Simulation summary

Task: estimate the DFT (PBEsol) result for Zr₂As₂Te [Immm].
Answer: formation energy -0.81 eV/atom

Q: What does r2SCAN meta-GGA give for Al6C3N2 [R-3m] (at 6 GPa)?
A: The change in volume is -3.122 %.